Computed values

| Formula | Space group | Method | Result |
|---|---|---|---|
| monoclinic SnGd₂O₅ | C2/c | HSE06, on the structure from r²SCAN+U | electronic permittivity 3.92 |
| NaV2O4 | C2/c | HSE06, on the structure from r²SCAN+U | electronic permittivity 10.04 |
| ilmenite-type zinc metatitanate | R3̄ | PBE0 | electronic permittivity 4.74; lowest optical vibration at Γ 135 cm⁻¹; highest vibration at Γ, with the longitudinal shift 789 cm⁻¹ |
| orthorhombic Ag₂SiTe₂Se | Cmc2₁ | r²SCAN | electronic permittivity 9.71 |
| wurtzite-stannite MgCu₂SiS₄ | - | r²SCAN | electronic permittivity 6.02; lowest optical vibration at Γ 62 cm⁻¹; highest vibration at Γ, with the longitudinal shift 547 cm⁻¹; mean frequency of the polar vibrations 310 cm⁻¹ |
| hexagonal VCs₃F₈ | P6₃mc | r²SCAN+U | electronic permittivity 2.60; lowest optical vibration at Γ 25 cm⁻¹; highest vibration at Γ, with the longitudinal shift 708 cm⁻¹; mean frequency of the polar vibrations 62 cm⁻¹ |
| tetragonal thallium gallium ditelluride | I4/mcm | r²SCAN | electronic permittivity 11.10; lowest optical vibration at Γ 17 cm⁻¹; highest vibration at Γ, with the longitudinal shift 225 cm⁻¹; largest principal static permittivity 66.9 |
| triclinic Fe₄Li₈O₁₁ | P1 | HSE06, on the structure from r²SCAN+U+rVV10 | electronic permittivity 4.54 |
| thortveitite-type dicalcium diarsenate | C2/m | PBE0 | electronic permittivity 2.75; lowest optical vibration at Γ -21 cm⁻¹; highest vibration at Γ, with the longitudinal shift 1011 cm⁻¹ |
| stibivanite-2O (VSb₂O₅) | - | PBEsol+U, on the structure from r²SCAN+U | electronic permittivity 4.95 |
| monoclinic MoTaCa₂O₆ | P2₁/c | HSE06, on the structure from r²SCAN+U | electronic permittivity 4.76 |
| rhombohedral magnesium orthotellurate | R3̄ | r²SCANh | electronic permittivity 3.02; lowest optical vibration at Γ 154 cm⁻¹; highest vibration at Γ, with the longitudinal shift 822 cm⁻¹ |